First-principles data

When Cd6S2Te3Se (P1) is calculated with r²SCAN, the cell volume per atom is 30.6 Å^3/atom. When the iron silicide FeSi (Pm-3m, No. 221) (+2% (110) biaxial strain) is calculated with TM (remark: doubtful), the ⟨vF⟩ is 1.473 10⁵ m/s.